When Zr5NbAu2 (P-4m2) is calculated with DFT (LDA) (remark: doubtful: it includes the strain energy of another functional's geometry), the energy of mixing from Nb3Au and Zr3Au in the Pm-3n structure is -5.782 meV/atom. We ran revTPSS on ZrNb5Au2 (P-4m2) (remark: doubtful: it includes the strain energy of another functional's geometry) and found that its energy of mixing from Nb3Au and Zr3Au in the Pm-3n structure is -2.514 meV/atom.